Simulation summary

When krypton (Fm-3m) is calculated with PET-OMAD-S+D3(BJ) (machine-learned potential), the total energy relative to the hexagonal close-packed (A3) phase is 1.57 meV atom⁻¹.